| crystal | symmetry | case | method | remark | result |
|---|---|---|---|---|---|
| Hf3S2Se2Te2 | - | sheet, -1% biaxial strain in its plane | PBEsol | - | strain energy 2.058 meV atom⁻¹; average in-plane stress (tensile positive) -0.755 N/m |
| SrFeCO2 | P4/mmm, tetragonal | -1.5% uniaxial strain parallel to [001] | PBEsol | - | V/N 11.4 A^3/atom |
| K3SbBi2O9 | P4/mmm, tetragonal | - | PBEsol | - | V/N 14.2 A^3/atom |
| gold (Au) | Im-3m, cubic | - | PBEsol | doubtful | mean density of states in a window of roughly ±0.2 eV centred on EF 0.284 states/eV per atom |